DFT (LDA) predicts that Cr2CuRuNi2Ga2 (C222) (remark: not the ground state; doubtful: it includes the strain energy of another functional's geometry) has a formation enthalpy of 0.0 eV per atom.

DFT-HSE06 predicts that CdZnTe2 (Pmc21) (+1.5% shear strain between [100] and [001]) has a computed band gap Eg of 1.8 eV.